ordered Sn$_{0.5}$Ge$_{0.25}$Si$_{0.25}$O$_{2}$ (space group I$\bar{4}$)
functional: DFT-LDA
calculated minimum direct band gap: 1.409 eV

TiC (titanium carbide) (space group P6$_{3}$/mmc)
functional: DFT (PBE)
ρ: 4.098 g/cc
mean nearest-neighbour distance: 2.087 Å
lattice parameter a: 3.614 Å
c lattice constant: 4.289 Å
shortest Ti nearest-neighbor distance: 2.087 Å
observed: a = 3.06 Å (hexagonal martensite, deformation-induced martensite); TiC (Fm-3m): density = 4.99 g/cm³

Ni (nickel), shear strain of +2.25% between the [110] and [001] directions
functional: DFT (PBE)
mean nearest-neighbour distance: 2.467 Å
minimum distance from Ni to its nearest neighbors: 2.467 Å
largest Ni–ligand distance in the first coordination shell: 2.506 Å

Al1 Br2 Pb2 Pd3 (space group Imm2)
functional: rev-vdW-DF2
D(E) averaged from about 0.2 eV below to about 0.2 eV above E$_{F}$: 0.351 states/eV per atom

Hf5Si3 (space group P63/mcm)
functional: DFT-LDA
V/N: 18 Å3/atom

defect chalcopyrite CdAl2S4 (space group I-4), at 4 GPa
functional: HSE06@PBE
calculated E$_{g}$: 4.2 eV
observed: CdAl2S4 (tetragonal, I-4) at ambient pressure: band gap = 4.2 eV (approximate)

ordered Si$_{0.5}$Ge$_{2.5}$Sb$_{4}$ (space group Pm)
functional: AM05
remark: doubtful: it includes the strain energy of another functional's geometry
formation energy per atom: 0.3 eV per atom

NiO (nickel oxide) (space group R$\bar{3}$m), uniaxial [11$\bar{2}$0] strain of +3%, laterally clamped
functional: DFT (PBEsol)
total magnetic moment per atom: 0.0 Bohr magnetons per atom

C1 Ge1 Si2 (space group R3m)
functional: PBE+D3
D(E) averaged from about 0.2 eV below to about 0.2 eV above E$_{F}$: 0.094 states/eV per atom

Ga1 In2 P3 (space group Imm2)
functional: DFT-LDA
directional harmonic mean hole mass ⟨1/m$_{h}$*⟩⁻¹: 0.150 m0

C1 Mo1 W1 (space group Pnc2)
functional: MACE-MPA-0 (machine-learned potential)
V/N: 13 Å3/atom

CSi5N8 (space group I-4)
functional: DFT (PBEsol)
lattice parameter a: 6.370 Å
c lattice constant: 6.163 Å
ρ: 3.513 g/cc
mean nearest-neighbour distance: 1.646 Å
minimum distance from C to its nearest neighbors: 1.531 Å
largest C–ligand distance in the first coordination shell: 1.531 Å